DFT results

formula	space group	method	calculated Eg^dir − Eg (optimally tuned hybrid) [eV]
Mg2SnGeN4	Pc, #7	an optimally tuned hybrid (PBE-based, with a spin-orbit correction)	0.00
LiBaP3O9·3H2O	P-1	an optimally tuned hybrid (PBE-based, with a spin-orbit correction)	0.00